First-principles data

## C diffusion along the Σ11 (113)[1-10] symmetric tilt grain boundary in fcc Cu
PBEsol results
remark: the same calculation in r2SCAN missed its lab check
C_i migration barrier, [1-10] direction: 1.43 eV
C_i migration barrier, [33-2] direction: 1.49 eV